Q: What does DFT-r2SCAN give for ordered VW0.5Mo0.5 (Fm-3m)?
A: The magnetic moment per atom is 0.00 μ_B/atom.

Q: What does DFT-HSE06 give for Sr3Ga3N5 (P-1)?
A: The theoretical energy band gap is 2.56 eV.